First-principles data

We ran r2SCAN on the 99Ru Mössbauer resonance in TaRuAs in #62 and found that its ruthenium isomer shift referenced to metallic ruthenium is -0.51 mm/s, its quadrupolar coupling constant at the Ru nucleus is 0.05 mm/s, its principal EFG component Vzz at the Ru site is 0.67 ×10²¹ V/m² and its Ru-site field-gradient asymmetry parameter is 0.96.
We ran r2SCAN on the 99Ru Mössbauer resonance in Y2RuSn in #123 and found that its ruthenium isomer shift referenced to metallic ruthenium is -0.04 mm/s, its quadrupolar coupling constant at the Ru nucleus is 0.74 mm/s, its principal EFG component Vzz at the Ru site is 9.52 ×10²¹ V/m² and its Ru-site field-gradient asymmetry parameter is 0.00.
We ran r2SCAN on the 99Ru Mössbauer resonance in Ti5RuZn4 in #123 and found that its ruthenium isomer shift referenced to metallic ruthenium is 0.09 mm/s, its quadrupolar coupling constant at the Ru nucleus is -0.10 mm/s, its principal EFG component Vzz at the Ru site is -1.32 ×10²¹ V/m² and its Ru-site field-gradient asymmetry parameter is 0.00.
When the 99Ru Mössbauer spectrum of BaLaZnRuO6 in I-4 is calculated with r2SCAN, the ruthenium isomer shift referenced to metallic ruthenium is 0.02 mm/s, the quadrupolar coupling constant at the Ru nucleus is -0.04 mm/s, the principal EFG component Vzz at the Ru site is -0.55 ×10²¹ V/m² and the Ru-site field-gradient asymmetry parameter is 0.13.
When the 99Ru Mössbauer resonance in Y4Ru2Rh in #166 is calculated with r2SCAN, the ruthenium isomer shift referenced to metallic ruthenium is 0.13 mm/s, the quadrupolar coupling constant at the Ru nucleus is -0.08 mm/s, the principal EFG component Vzz at the Ru site is -0.97 ×10²¹ V/m² and the Ru-site field-gradient asymmetry parameter is 0.00.
When the 99Ru Mössbauer resonance in Ba3RuO6 in #14 is calculated with r2SCAN, the ruthenium isomer shift referenced to metallic ruthenium is 0.32 mm/s, the quadrupolar coupling constant at the Ru nucleus is -0.86 mm/s, the principal EFG component Vzz at the Ru site is -11.1 ×10²¹ V/m² and the Ru-site field-gradient asymmetry parameter is 0.05.
We ran r2SCAN on the 99Ru Mössbauer resonance in YNiRu2Ga4 in #166 and found that its ruthenium isomer shift referenced to metallic ruthenium is -0.44 mm/s, its quadrupolar coupling constant at the Ru nucleus is 0.03 mm/s, its principal EFG component Vzz at the Ru site is 0.37 ×10²¹ V/m² and its Ru-site field-gradient asymmetry parameter is 0.00.
When the 99Ru Mössbauer resonance in C16H21ClNRu in #2 is calculated with r2SCAN+rVV10, the ruthenium isomer shift referenced to metallic ruthenium is -0.62 mm/s, the quadrupolar coupling constant at the Ru nucleus is -1.01 mm/s, the principal EFG component Vzz at the Ru site is -13.0 ×10²¹ V/m² and the Ru-site field-gradient asymmetry parameter is 0.93.
When the 99Ru Mössbauer resonance in SrCaMnRuO6 in #4 is calculated with r2SCAN, the ruthenium isomer shift referenced to metallic ruthenium is -0.06 mm/s, the quadrupolar coupling constant at the Ru nucleus is -0.23 mm/s, the principal EFG component Vzz at the Ru site is -2.93 ×10²¹ V/m² and the Ru-site field-gradient asymmetry parameter is 0.92.
When the 99Ru Mössbauer resonance in YRuPtSi2 in #119 is calculated with r2SCAN, the ruthenium isomer shift referenced to metallic ruthenium is -0.40 mm/s, the quadrupolar coupling constant at the Ru nucleus is -0.30 mm/s, the principal EFG component Vzz at the Ru site is -3.92 ×10²¹ V/m² and the Ru-site field-gradient asymmetry parameter is 0.00.
We ran r2SCAN on the 99Ru Mössbauer resonance in Y2Ru3Pd in #166 and found that its ruthenium isomer shift referenced to metallic ruthenium is 0.13 mm/s, its quadrupolar coupling constant at the Ru nucleus is 0.30 mm/s, its principal EFG component Vzz at the Ru site is 3.93 ×10²¹ V/m² and its Ru-site field-gradient asymmetry parameter is 0.37.
We ran r2SCAN on the 99Ru Mössbauer spectrum of Y3RuAl3 in C2/m and found that its ruthenium isomer shift referenced to metallic ruthenium is -0.01 mm/s, its quadrupolar coupling constant at the Ru nucleus is -0.69 mm/s, its principal EFG component Vzz at the Ru site is -8.87 ×10²¹ V/m² and its Ru-site field-gradient asymmetry parameter is 0.54.
We ran r2SCAN on the 99Ru Mössbauer resonance in CaLa3Ru in #221 and found that its ruthenium isomer shift referenced to metallic ruthenium is 0.27 mm/s and its quadrupolar coupling constant at the Ru nucleus is 0.00 mm/s.
When the 99Ru Mössbauer spectrum of WRuP in Pnma is calculated with r2SCAN, the ruthenium isomer shift referenced to metallic ruthenium is -0.32 mm/s, the quadrupolar coupling constant at the Ru nucleus is -0.21 mm/s, the principal EFG component Vzz at the Ru site is -2.76 ×10²¹ V/m² and the Ru-site field-gradient asymmetry parameter is 0.66.
We ran r2SCAN on the 99Ru Mössbauer resonance in WMnRuGa in #216 and found that its ruthenium isomer shift referenced to metallic ruthenium is -0.19 mm/s and its quadrupolar coupling constant at the Ru nucleus is 0.00 mm/s.
When the 99Ru Mössbauer resonance in MnCo2Ru in #123 is calculated with r2SCAN, the ruthenium isomer shift referenced to metallic ruthenium is -0.05 mm/s, the quadrupolar coupling constant at the Ru nucleus is -0.28 mm/s, the principal EFG component Vzz at the Ru site is -3.60 ×10²¹ V/m² and the Ru-site field-gradient asymmetry parameter is 0.00.
When the 99Ru Mössbauer spectrum of MnFe2Ru in F-43m is calculated with r2SCAN, the ruthenium isomer shift referenced to metallic ruthenium is 0.01 mm/s, the quadrupolar coupling constant at the Ru nucleus is 0.24 mm/s, the principal EFG component Vzz at the Ru site is 3.05 ×10²¹ V/m² and the Ru-site field-gradient asymmetry parameter is 0.00.
We ran r2SCAN on the 99Ru Mössbauer resonance in Nb6RuIr in #200 and found that its ruthenium isomer shift referenced to metallic ruthenium is 0.15 mm/s and its quadrupolar coupling constant at the Ru nucleus is 0.00 mm/s.
We ran r2SCAN+rVV10 on the 99Ru Mössbauer resonance in C8H7BrO2Ru in #2 and found that its ruthenium isomer shift referenced to metallic ruthenium is -0.26 mm/s, its quadrupolar coupling constant at the Ru nucleus is 0.83 mm/s, its principal EFG component Vzz at the Ru site is 10.7 ×10²¹ V/m² and its Ru-site field-gradient asymmetry parameter is 0.67.
When the 99Ru Mössbauer resonance in FeRuRhSn in #216 is calculated with r2SCAN, the ruthenium isomer shift referenced to metallic ruthenium is -0.61 mm/s and the quadrupolar coupling constant at the Ru nucleus is 0.00 mm/s.
When the 99Ru Mössbauer resonance in FeRuPtAl in #216 is calculated with r2SCAN, the ruthenium isomer shift referenced to metallic ruthenium is -0.46 mm/s and the quadrupolar coupling constant at the Ru nucleus is 0.00 mm/s.
We ran r2SCAN on the 99Ru Mössbauer spectrum of Rh2RuIrSe8 in P2/m and found that its ruthenium isomer shift referenced to metallic ruthenium is -0.51 mm/s, its quadrupolar coupling constant at the Ru nucleus is -0.44 mm/s, its principal EFG component Vzz at the Ru site is -5.62 ×10²¹ V/m² and its Ru-site field-gradient asymmetry parameter is 0.84.
We ran r2SCAN on the 99Ru Mössbauer resonance in ZrRuC in #189 and found that its ruthenium isomer shift referenced to metallic ruthenium is -0.33 mm/s, its quadrupolar coupling constant at the Ru nucleus is 0.12 mm/s, its principal EFG component Vzz at the Ru site is 1.58 ×10²¹ V/m² and its Ru-site field-gradient asymmetry parameter is 0.57.
When the 99Ru Mössbauer resonance in Ni2RuCu in #123 is calculated with r2SCAN, the ruthenium isomer shift referenced to metallic ruthenium is 0.05 mm/s, the quadrupolar coupling constant at the Ru nucleus is -0.10 mm/s, the principal EFG component Vzz at the Ru site is -1.30 ×10²¹ V/m² and the Ru-site field-gradient asymmetry parameter is 0.00.
We ran r2SCAN on the 99Ru Mössbauer resonance in Zr6RuCu5 in #65 and found that its ruthenium isomer shift referenced to metallic ruthenium is 0.25 mm/s, its quadrupolar coupling constant at the Ru nucleus is -0.04 mm/s, its principal EFG component Vzz at the Ru site is -0.55 ×10²¹ V/m² and its Ru-site field-gradient asymmetry parameter is 0.23.
When the 99Ru Mössbauer resonance in La8CoNiRu2 in #10 is calculated with r2SCAN, the ruthenium isomer shift referenced to metallic ruthenium is 0.40 mm/s, the quadrupolar coupling constant at the Ru nucleus is 0.24 mm/s, the principal EFG component Vzz at the Ru site is 3.11 ×10²¹ V/m² and the Ru-site field-gradient asymmetry parameter is 0.14.
When the 99Ru Mössbauer resonance in LaRuIn4 in #51 is calculated with r2SCAN, the ruthenium isomer shift referenced to metallic ruthenium is -0.56 mm/s and the quadrupolar coupling constant at the Ru nucleus is -0.02 mm/s.
We ran r2SCAN on the 99Ru Mössbauer spectrum of Y3NiRu in Pmmn and found that its ruthenium isomer shift referenced to metallic ruthenium is 0.15 mm/s, its quadrupolar coupling constant at the Ru nucleus is 0.48 mm/s, its principal EFG component Vzz at the Ru site is 6.21 ×10²¹ V/m² and its Ru-site field-gradient asymmetry parameter is 0.47.
We ran r2SCAN on the 99Ru Mössbauer resonance in Ac2RuO6H in #14 and found that its ruthenium isomer shift referenced to metallic ruthenium is 0.03 mm/s, its quadrupolar coupling constant at the Ru nucleus is -0.32 mm/s, its principal EFG component Vzz at the Ru site is -4.12 ×10²¹ V/m² and its Ru-site field-gradient asymmetry parameter is 0.18.
We ran r2SCAN on the 99Ru Mössbauer resonance in MnRu4Ga3 in #139 and found that its ruthenium isomer shift referenced to metallic ruthenium is -0.47 mm/s and its quadrupolar coupling constant at the Ru nucleus is 0.12 mm/s.
When the 99Ru Mössbauer spectrum of NbFeRuGa in F-43m is calculated with r2SCAN, the ruthenium isomer shift referenced to metallic ruthenium is -0.24 mm/s, the quadrupolar coupling constant at the Ru nucleus is -0.01 mm/s, the principal EFG component Vzz at the Ru site is -0.085 ×10²¹ V/m² and the Ru-site field-gradient asymmetry parameter is 0.00.
When the 99Ru Mössbauer resonance in LaRuAl11 in #12 is calculated with r2SCAN, the ruthenium isomer shift referenced to metallic ruthenium is -0.40 mm/s, the quadrupolar coupling constant at the Ru nucleus is -0.07 mm/s, the principal EFG component Vzz at the Ru site is -0.89 ×10²¹ V/m² and the Ru-site field-gradient asymmetry parameter is 0.69.